DFT results

- barium lead tin oxide (Ba6PbSnO2) in P4/mmm, tetragonal: SCAN calculated bandgap 0.0 eV
- PbZnSSe in P3m1, trigonal: DFT-LDA calculated bandgap 0.5 eV